Simulation summary

FeMoO4 [I41md] / r2SCAN+U / formation energy with respect to competing phases: 25 meV atom⁻¹
Fe6Rh2N [Cmmm] / r2SCAN / formation energy with respect to competing phases: 118 meV atom⁻¹ / DOS at the Fermi level: 0.52 per eV per atom
monoclinic Au3P3H4 [C2/c] / r2SCAN / formation energy with respect to competing phases: 36 meV atom⁻¹
triclinic phospham [P1] / r2SCAN / formation energy with respect to competing phases: 76 meV atom⁻¹
NaYCu2O4 [P4/mmm] / r2SCAN+rVV10 / formation energy with respect to competing phases: 19 meV atom⁻¹
orthorhombic HfFe6Ga6 [Immm] / r2SCAN / formation energy with respect to competing phases: 89 meV atom⁻¹ / E_coh: 4.11 eV/atom / DOS at the Fermi level: 0.44 per eV per atom
rhombohedral KTl2GaF6 [R-3] / r2SCAN+rVV10 / formation energy with respect to competing phases: -7 meV atom⁻¹
orthorhombic CsAgLaBrCl4 [Ima2] / r2SCAN+rVV10 / formation energy with respect to competing phases: 52 meV atom⁻¹
tetragonal LuU4N5 [I4/mmm] / r2SCAN / formation energy with respect to competing phases: 26 meV atom⁻¹ / DOS at the Fermi level: 0.55 per eV per atom
FeInO3 [R3m] / r2SCAN+U / formation energy with respect to competing phases: 24 meV atom⁻¹
orthorhombic ordered Ba0.5Sr0.5I2 [Pca2_1] / HSEsol / formation energy with respect to competing phases: 19 meV atom⁻¹
tetragonal Rh2VGe [I4/mmm] / PBE / formation energy with respect to competing phases: -10 meV atom⁻¹
monoclinic Li3Ni2RuO6 [C2] / r2SCAN+U / formation energy with respect to competing phases: 10 meV atom⁻¹
Fe2IrSi [P4/nmm] / r2SCAN / formation energy with respect to competing phases: -22 meV atom⁻¹ / DOS at the Fermi level: 0.25 per eV per atom
trigonal Be16Al2Si2C11 [P-3m1] / r2SCAN / formation energy with respect to competing phases: 17 meV atom⁻¹
orthorhombic Na2SiN2 [Ibam] / HSE06 / formation energy with respect to competing phases: 13 meV atom⁻¹